DFT results

compound  space group  theory  shear modulus [GPa]  Young's modulus [GPa]
ZrGeSi  No. 63  r2SCAN  90  218